Calculations on tetragonal In1 Ru3 Ta8 [P4/mmm] with MACE-MPA-0 (machine-learned potential) yield a C44 of 78.54 GPa, a Poisson's ratio (Hill) of 0.386, a speed of sound (longitudinal, polycrystalline) of 4.364 km/s, a polycrystalline transverse sound velocity of 1.879 km/s and a θD from elastic constants of 243.9 K. Calculations on rhombohedral Ag1 Cu1 Sn1 [R-3m] with PET-OMat-S (machine-learned potential) yield a C44 of 11.44 GPa, a Poisson's ratio (Hill) of 0.375, a speed of sound (longitudinal, polycrystalline) of 3.553 km/s, a polycrystalline transverse sound velocity of 1.591 km/s and a θD from elastic constants of 197.4 K. With PET-MAD-S 1.6 (machine-learned potential), we obtain for tetragonal Pb1 Y2 [P4/nmm] a C44 of 29.78 GPa, a Poisson's ratio (Hill) of 0.258, a speed of sound (longitudinal, polycrystalline) of 3.798 km/s, a polycrystalline transverse sound velocity of 2.168 km/s and a θD from elastic constants of 231.5 K. With r²SCAN, we obtain for KCuH3 [I4/mmm] a C44 of 25.98 GPa, a VRH shear modulus G of 10.30 GPa, a Young's modulus E in the Hill approximation of 26.65 GPa, a Poisson's ratio (Hill) of 0.293, a speed of sound (longitudinal, polycrystalline) of 3.446 km/s and a polycrystalline transverse sound velocity of 1.863 km/s. Calculations on TiPtNiZn [I-4m2] with SevenNet-0 (machine-learned potential) (remark: doubtful: it relaxed to a cell whose proportions differ from the given one's by over 8%) yield a C44 of 38.75 GPa, a Poisson's ratio (Hill) of 0.428, a speed of sound (longitudinal, polycrystalline) of 4.210 km/s, a polycrystalline transverse sound velocity of 1.490 km/s and a θD from elastic constants of 209.2 K. Calculations on tetragonal Li5 P1 Te1 [P4/mmm] with MACE-MPA-0 (machine-learned potential) yield a C44 of 42.75 GPa, a Poisson's ratio (Hill) of 0.224, a speed of sound (longitudinal, polycrystalline) of 5.362 km/s, a polycrystalline transverse sound velocity of 3.199 km/s and a θD from elastic constants of 407.3 K. Calculations on rhombohedral Al1 B2 Ga2 N5 [R3m] with PET-MAD-S 1.6 (machine-learned potential) yield a C44 of 118.9 GPa, a Poisson's ratio (Hill) of 0.293, a Vickers hardness (empirical model) of 17.30 GPa, a speed of sound (longitudinal, polycrystalline) of 9.056 km/s, a polycrystalline transverse sound velocity of 4.897 km/s and a θD from elastic constants of 783.2 K. With MACE-MPA-0 (machine-learned potential), we obtain for Pb5Mg2Se2Te5 [R3m] a C44 of 29.40 GPa, a Poisson's ratio (Hill) of 0.288, a speed of sound (longitudinal, polycrystalline) of 3.128 km/s, a polycrystalline transverse sound velocity of 1.708 km/s and a θD from elastic constants of 179.9 K. With MACE-MPA-0 (machine-learned potential), we obtain for La4Al2O [I4/mmm] a C44 of 17.01 GPa, a Poisson's ratio (Hill) of 0.295, a speed of sound (longitudinal, polycrystalline) of 3.943 km/s, a polycrystalline transverse sound velocity of 2.126 km/s and a θD from elastic constants of 232.5 K. Calculations on trigonal S4 Se6 Si1 Sn4 [P3m1] with PET-OMat-S+D3(BJ) (machine-learned potential) yield a C44 of 9.45 GPa and a Poisson's ratio (Hill) of 0.290. Calculations on rhombohedral Cd3 Se1 Sn1 Te3 [R3m] with MACE-MPA-0 (machine-learned potential) yield a C44 of 17.48 GPa, a Poisson's ratio (Hill) of 0.328, a speed of sound (longitudinal, polycrystalline) of 3.151 km/s, a polycrystalline transverse sound velocity of 1.594 km/s and a θD from elastic constants of 174.0 K. With Stillinger-Weber (force field), we obtain for rhombohedral Hg1 S7 Zn6 [R3m] a C44 of 20.88 GPa, a Poisson's ratio (Hill) of 0.369, a speed of sound (longitudinal, polycrystalline) of 4.733 km/s, a polycrystalline transverse sound velocity of 2.157 km/s and a θD from elastic constants of 264.5 K. With MACE-MPA-0 (machine-learned potential), we obtain for hexagonal Ni7 Pt2 [P-62m] a C44 of 28.36 GPa, a Poisson's ratio (Hill) of 0.396, a speed of sound (longitudinal, polycrystalline) of 4.690 km/s, a polycrystalline transverse sound velocity of 1.949 km/s and a θD from elastic constants of 284.4 K. Calculations on tetragonal Ce1 Ni1 Rh1 Sb1 Sn1 [P4/nmm] with PET-OMat-S (machine-learned potential) yield a C44 of 47.83 GPa, a Poisson's ratio (Hill) of 0.338, a speed of sound (longitudinal, polycrystalline) of 4.108 km/s, a polycrystalline transverse sound velocity of 2.031 km/s and a θD from elastic constants of 248.5 K. Calculations on rhombohedral S3 Se2 Te1 Zn6 [R3m] with PET-OMat-S (machine-learned potential) yield a C44 of 23.85 GPa, a Poisson's ratio (Hill) of 0.291, a speed of sound (longitudinal, polycrystalline) of 4.504 km/s, a polycrystalline transverse sound velocity of 2.447 km/s and a θD from elastic constants of 286.6 K. Calculations on TiBi2ScO6 [R3] with MACE-MPA-0 (machine-learned potential) (remark: doubtful: it relaxed to a cell whose proportions differ from the given one's by over 8%) yield a C44 of 26.69 GPa, a Poisson's ratio (Hill) of 0.307, a speed of sound (longitudinal, polycrystalline) of 4.231 km/s, a polycrystalline transverse sound velocity of 2.232 km/s and a θD from elastic constants of 311.1 K. Calculations on rhombohedral S6 Se2 Ti1 Zr3 [R-3m] with MACE-MPA-0+D3(BJ) (machine-learned potential) yield a C44 of 27.29 GPa, a Poisson's ratio (Hill) of 0.262, a speed of sound (longitudinal, polycrystalline) of 4.441 km/s, a polycrystalline transverse sound velocity of 2.521 km/s and a θD from elastic constants of 296.0 K. With PET-OMAD-S (machine-learned potential), we obtain for rhombohedral B1 C3 V6 [R3] a C44 of 156.4 GPa, a Poisson's ratio (Hill) of 0.272, a speed of sound (longitudinal, polycrystalline) of 8.536 km/s, a polycrystalline transverse sound velocity of 4.777 km/s and a θD from elastic constants of 730.8 K. With PET-OMat-S (machine-learned potential), we obtain for rhombohedral Hg1 Mg2 S4 Zn1 [R3m] a C44 of 17.82 GPa, a Poisson's ratio (Hill) of 0.337, a speed of sound (longitudinal, polycrystalline) of 4.591 km/s, a polycrystalline transverse sound velocity of 2.278 km/s and a θD from elastic constants of 266.6 K. With MACE-MPA-0 (machine-learned potential), we obtain for rhombohedral O2 Y3 [R-3m] a C44 of 48.02 GPa, a Poisson's ratio (Hill) of 0.256, a speed of sound (longitudinal, polycrystalline) of 5.267 km/s, a polycrystalline transverse sound velocity of 3.015 km/s and a θD from elastic constants of 381.1 K. Calculations on Mn5MoSi2 [P-4m2] with PET-OMat-S (machine-learned potential) yield a C44 of 114.8 GPa, a Poisson's ratio (Hill) of 0.271, a speed of sound (longitudinal, polycrystalline) of 6.902 km/s, a polycrystalline transverse sound velocity of 3.870 km/s and a θD from elastic constants of 565.3 K. With EAM (force field), we obtain for rhombohedral Co4 Cu3 [R-3m] a C44 of 49.00 GPa, a Poisson's ratio (Hill) of 0.320, a speed of sound (longitudinal, polycrystalline) of 5.019 km/s, a polycrystalline transverse sound velocity of 2.580 km/s and a θD from elastic constants of 381.8 K. Calculations on TaRh [P4/nmm] with PET-OMat-S (machine-learned potential) yield a C44 of 81.34 GPa and a Poisson's ratio (Hill) of 0.373. Calculations on C4H12Cl2CuN20 [P4nc] with rVV10 yield a C44 of 8.53 GPa, a highest spin magnetic moment among all atomic sites of 0.637 μ_B, a Poisson's ratio (Hill) of 0.312, a speed of sound (longitudinal, polycrystalline) of 4.233 km/s, a polycrystalline transverse sound velocity of 2.211 km/s and a θD from elastic constants of 340.8 K. With MACE-MPA-0 (machine-learned potential), we obtain for rhombohedral Co1 Fe6 [R-3m] a C44 of 90.11 GPa, a Poisson's ratio (Hill) of 0.292, a speed of sound (longitudinal, polycrystalline) of 6.659 km/s, a polycrystalline transverse sound velocity of 3.608 km/s and a θD from elastic constants of 526.2 K. With PET-OMAD-S (machine-learned potential), we obtain for NaScO2 [P63/mmc] a C44 of 32.97 GPa, a Poisson's ratio (Hill) of 0.243, a speed of sound (longitudinal, polycrystalline) of 7.307 km/s, a polycrystalline transverse sound velocity of 4.256 km/s and a θD from elastic constants of 618.9 K. With PET-OMat-S (machine-learned potential), we obtain for MnPtPd2 [P4/mmm] a C44 of 86.29 GPa, a Poisson's ratio (Hill) of 0.334, a speed of sound (longitudinal, polycrystalline) of 4.237 km/s, a polycrystalline transverse sound velocity of 2.117 km/s and a θD from elastic constants of 286.4 K. Calculations on Cs3RbS2 [P-4m2] with SevenNet-l3i5 (machine-learned potential) yield a C44 of 2.78 GPa, a Poisson's ratio (Hill) of 0.339, a speed of sound (longitudinal, polycrystalline) of 2.391 km/s, a polycrystalline transverse sound velocity of 1.181 km/s and a θD from elastic constants of 110.6 K. With MACE-MPA-0 (machine-learned potential), we obtain for Fe4CoPd2Ni [P4/mmm] a C44 of 99.30 GPa, a Poisson's ratio (Hill) of 0.320, a speed of sound (longitudinal, polycrystalline) of 5.226 km/s, a polycrystalline transverse sound velocity of 2.688 km/s and a θD from elastic constants of 383.5 K. With PET-OMat-S (machine-learned potential), we obtain for CaOsCoC2 [I-4m2] a C44 of 15.84 GPa and a Poisson's ratio (Hill) of 0.316. With SevenNet-0 (machine-learned potential), we obtain for trigonal Bi1 Ga6 P2 Sb3 [P3m1] a C44 of 15.41 GPa, a Poisson's ratio (Hill) of 0.334, a speed of sound (longitudinal, polycrystalline) of 3.469 km/s, a polycrystalline transverse sound velocity of 1.732 km/s and a θD from elastic constants of 192.2 K. Calculations on Mg2CoCuO6 [R3] with PET-OMat-S (machine-learned potential) yield a C44 of 63.01 GPa, a Poisson's ratio (Hill) of 0.324, a speed of sound (longitudinal, polycrystalline) of 7.149 km/s, a polycrystalline transverse sound velocity of 3.650 km/s and a θD from elastic constants of 569.2 K.